Computed values

When hexagonal LiSrPb [P-6m2] is calculated with r2SCAN, the energy of formation is -0.58 eV per atom.